DFT results

* rhombohedral perovskite LaAlO3, Hf_{Al}-V_{O} complex, ground-state configuration in each charge state: DD-r²SCAN (remark: rough, as the host's stress is far from linear; not checked against measurements) dε(0/-1)/dP, referenced to the VBM 5 meV/GPa, ∂(E_CBM − ε(0/-1))/∂P -14 meV/GPa